Calculated properties

At the HSE06 level, a Sn atom occupying a Ga lattice site (SnGa) in GaAuPd2Sc4 in R-3m (1 out of 4) (remark: doubtful: it includes the strain energy of another functional's geometry) shows a substitutional energy of 0.03 eV. According to r²SCAN, a Cl atom occupying a S lattice site (ClS) (site 1 of 6) in MoTaS3Te in Pm (1 out of 12) (remark: doubtful: it includes the strain energy of another functional's geometry) has a substitutional energy of 0.61 eV. At the r²SCAN level, a Ni atom occupying a Zn lattice site (NiZn) in Al7Zn2 in P-31m (1 out of 6) shows a substitutional energy of -0.90 eV. According to PBEsol, a Ga atom occupying an Al lattice site (GaAl) (site 4 of 4) in Al9Hf2Sc in P4/mmm (1 out of 36) has a substitutional energy of -0.08 eV. At the TM level, an As atom occupying a Si lattice site (AsSi) in PtHfSi in Pnma (1 out of 8) shows a substitutional energy of 0.82 eV. At the r²SCAN-L level, an Al atom occupying a Zn lattice site (AlZn) in ZnBa2Si3 in Fmmm (1 out of 4) (remark: doubtful: it includes the strain energy of another functional's geometry) shows a substitutional energy of 0.26 eV. At the MACE-MPA-0+D3(BJ) (machine-learned potential) level, Cu substituting for Mg in chalcopyrite MgSiAs2 in I-42d (1 in 16) shows a substitutional energy of 1.45 eV. According to r²SCAN+SOC, a Ga substitutional (GaIn) in In (indium) in I4/mmm (1 out of 32) (remark: doubtful: it includes the strain energy of another functional's geometry) has a substitutional energy of 0.26 eV. According to HSE06, Zr substituting for Mn in D019 Mn3Ga in P63/mmc (1 in 18) (remark: not the ground state; doubtful) has a substitutional energy of -0.61 eV. According to SevenNet-l3i5+D3(BJ) (machine-learned potential), a Br atom occupying a F lattice site (BrF) (next to 2 Cd) in CdMgRb2F6 in P4/mmm (1 out of 18) has a substitutional energy of 3.09 eV. According to PBEsol, a Si atom occupying a Ru lattice site (SiRu) in FeSi-type RuGe (1 out of 16) has a substitutional energy of 1.52 eV. At the PET-OMat-S (machine-learned potential) level, a Nb atom occupying a Hf lattice site (NbHf) in HfSi2 (hafnium disilicide) in C2/c (1 out of 10) shows a substitutional energy of 0.45 eV.